{"formula": "y-Y2Si2O7", "case": "ε_[100] = -2%, uniaxial", "xc": "HSE06@PBE", "calculated bandgap energy [eV]": 7.10}
{"formula": "ordered Al0.5Ga0.5N", "sg": "R-3m, #166", "xc": "optB88-vdW", "calculated bandgap energy [eV]": 2.17}
{"formula": "BaSrRu2O6", "sg": "Imm2, #44", "case": "+2% equibiaxial strain in (001)", "xc": "PBE", "calculated bandgap energy [eV]": 0.00}
{"formula": "Cs2Sn2BrCl5", "sg": "I4/mmm, #139", "xc": "HSE06@PBE", "calculated bandgap energy [eV]": 1.12}
{"formula": "Zn4SnSiO8", "sg": "F-43m", "case": "+3.6% shear strain between [110] and [001]", "xc": "WC", "calculated bandgap energy [eV]": 1.48}
{"formula": "Cd3ZnS3Se", "sg": "Pm, #6", "case": "ε_[010] = +2.25%, uniaxial", "xc": "HSE06", "calculated bandgap energy [eV]": 2.21}
{"formula": "LaAuO2", "sg": "R-3m", "case": "at 10 GPa", "xc": "PBE0", "calculated bandgap energy [eV]": 4.35}
{"formula": "zincblende ZnTe", "case": "-0.5% equibiaxial strain in (001)", "observed": "unstrained ZnTe (cubic, F-43m): band gap = 2.25 eV (300 K)", "xc": "GW (G0W0 from PBE)", "calculated bandgap energy [eV]": 1.96}
{"formula": "Ga4TeSe2S", "sg": "Cm, #8", "xc": "HSE06@PBE", "calculated bandgap energy [eV]": 0.93}
{"formula": "SrAl2ZrO6", "sg": "Imm2, #44", "xc": "GLLB-SC", "calculated bandgap energy [eV]": 6.32}
{"formula": "ScAlGaN3", "sg": "P3m1, #156", "xc": "GW (G0W0 from PBE)", "calculated bandgap energy [eV]": 2.61}
{"formula": "ordered Mg0.5Zn0.5O", "sg": "Cm, #8", "case": "ordered, space group Cm, 50% unlike pairs", "observed": "Mg0.5Zn0.5O (alloy): band gap = 4.5 eV (film)", "xc": "PBE", "calculated bandgap energy [eV]": 1.86}
{"formula": "beta-Si3N4", "case": "ε_[1-100] = +1.2%, uniaxial", "observed": "unstrained Si3N4 (amorphous): band gap = 5.0 eV (stoichiometric)", "xc": "HSE06@PBE", "calculated bandgap energy [eV]": 5.77}
{"formula": "TiNbMo2N4", "sg": "Cm", "case": "at 1.5 GPa", "xc": "PBE", "calculated bandgap energy [eV]": 0.00}
{"formula": "BaSrHfTiO6", "sg": "Pmm2, #25", "xc": "PBE0", "calculated bandgap energy [eV]": 4.91}
{"formula": "MgCoF4", "sg": "Cmmm, #65", "xc": "PBEsol", "calculated bandgap energy [eV]": 0.23}
{"formula": "tetragonal PbTiO3", "sg": "P4mm, #99", "case": "P = 8 GPa", "xc": "PBE0", "calculated bandgap energy [eV]": 3.43}
{"formula": "C11b Hf2Cu", "case": "+0.8% equibiaxial strain in (001)", "xc": "LDA+SOC", "calculated bandgap energy [eV]": 0.00}
{"formula": "CrReO6", "sg": "P4mm, #99", "xc": "PBEsol", "calculated bandgap energy [eV]": 0.00}
{"formula": "ordered Ge1.5Si1.5N4", "sg": "P-6, #174", "case": "+3% biaxial strain in (0001), no Poisson relaxation", "xc": "HSE06@PBE", "calculated bandgap energy [eV]": 3.92}
{"formula": "W3NbSe3Te5", "sg": "Pm, #6", "xc": "r²SCAN+D3(BJ)", "calculated bandgap energy [eV]": 0.00}
{"formula": "Sc2InN3", "sg": "P-3m1, #164", "case": "ε_[0001] = +2%, uniaxial", "xc": "GW (G0W0 from PBE)", "calculated bandgap energy [eV]": 1.90}
{"formula": "Mn2YNbO6", "sg": "Cc, #9", "xc": "PBE", "calculated bandgap energy [eV]": 0.94}
{"formula": "Pb2HfZrO6", "sg": "R3m, #160", "case": "+2.4% equibiaxial strain in (11-20)", "xc": "vdW-DF-cx", "calculated bandgap energy [eV]": 3.00}
{"formula": "Hg2Zn5S6Te", "sg": "R3m, #160", "case": "+1% equibiaxial strain in (0001)", "xc": "PBEsol+U", "calculated bandgap energy [eV]": 0.00}
{"formula": "Cs2CdPbBr6", "sg": "Fm-3m, #225", "xc": "HSE06", "calculated bandgap energy [eV]": 2.64}
{"formula": "PbZnTe2", "sg": "P63mc, #186", "xc": "LDA", "calculated bandgap energy [eV]": 0.50}
{"formula": "Al6P2As3Sb", "sg": "Cm, #8", "case": "+1.6% axial strain along [001] at fixed cross-section", "xc": "HSE06", "calculated bandgap energy [eV]": 2.06}
{"formula": "rhombohedral GeTe", "case": "P = 1.5 GPa", "observed": "GeTe (R3m) at ambient pressure: optical gap = 0.8 eV (crystalline, approximate absorption edge, probably Burstein-shifted above the true gap)", "xc": "SCAN", "calculated bandgap energy [eV]": 0.31}
{"formula": "ordered Rb0.6Na0.4Br", "sg": "I4/mmm, #139", "case": "+3% equibiaxial strain in (001)", "xc": "RPBE", "calculated bandgap energy [eV]": 3.88}
{"formula": "SnSe2", "case": "free-standing 2D crystal", "xc": "PBE0@PBE", "calculated bandgap energy [eV]": 2.08}
{"formula": "In2TeSe", "sg": "Cm", "xc": "PBE+D3(BJ)", "calculated bandgap energy [eV]": 0.21}